Calculated properties

| Formula | Case | Functional | Remark | Result |
|---|---|---|---|---|
| bare molybdenum(110) | reaction [C6H17N2Si]* + Mo(PhEt)2 → [C6H17N2Si]Mo(PhEt)* + PhEt (Mo(PhEt)2 = bis(ethylbenzene)molybdenum) at a full inhibitor layer of bis(dimethylamino)dimethylsilane (bound by SiMe2(NMe2)2 → SiC6H17N2* + ½ H2; 2.0 per nm²), 1.54 nm² slab cell, gas phase at 10 Pa | transition-state theory on rev-vdW-DF2//r2SCAN+rVV10 | not checked against measurements; a structure isn't fully relaxed; an unconfirmed saddle; with estimated vibrations | log10 of the net rate per site in s⁻¹, ignoring competing reactions (150 °C) -24.5; log10 of the net rate per site in s⁻¹, ignoring competing reactions (250 °C) -19.0; log10 of the net rate per site in s⁻¹, ignoring competing reactions (350 °C) -15.5 |
| OH-covered m-HfO₂(-111) (terminal hydroxyls: 2.3 nm⁻², bridging hydroxyls: 2.3 nm⁻²) | reaction Ru(dmbd)(CO)3 → RuC9H10O3* (in which the surface's O-H bond parts; Ru(dmbd)(CO)3 = tricarbonyl(2,3-dimethylbutadiene)ruthenium), 1.31 nm² slab cell, gas phase at 10 Pa | transition-state theory on ωB97M-V//r2SCAN+rVV10 | r2SCAN+rVV10 missed its lab check on sticking probabilities; the product can fall back, so it assumes a further step that takes 1 s | log10 of the net rate per site in s⁻¹, ignoring competing reactions (150 °C) -6.4; log10 of the net rate per site in s⁻¹, ignoring competing reactions (250 °C) -8.3; log10 of the net rate per site in s⁻¹, ignoring competing reactions (350 °C) -9.6; log10 of the net rate per site in s⁻¹, ignoring competing reactions (450 °C) -10.5 |
| a-MoO₃ surface (4.1 OH nm⁻²) representing the native oxide of molybdenum | bis(ethylcyclopentadienyl)ruthenium adsorbed on a full inhibitor layer of (dimethylamino)trimethylsilane (bound by SiMe3(NMe2) + H* → SiC3H9* + C2H7N; 2.7 per nm²), less one molecule per cell,, 1.46 nm² slab cell, gas phase at 10 Pa | transition-state theory on rev-vdW-DF2//r2SCAN+rVV10 | not checked against measurements; one patch of a glass that a learned potential made; with estimated vibrations | log10 of the equilibrium fractional coverage by the intact molecule, ignoring reactions (250 °C) -4.9 |
| bare ruthenium(0001) | reaction C6H9* + H2O → BuCCH + OH* at a full inhibitor layer of 1-hexyne (bound by BuCCH → C6H9* + ½ H2; 6.3 per nm²), 1.57 nm² slab cell, gas phase at 10 Pa | transition-state theory on rev-vdW-DF2//r2SCAN+rVV10 | r2SCAN+rVV10 missed its lab check on layers' densities and losses; a higher saddle may lie on the way; a lower path may exist; other bonds change too | log10 of the reverse rate constant in s⁻¹ (250 °C) 6.2 |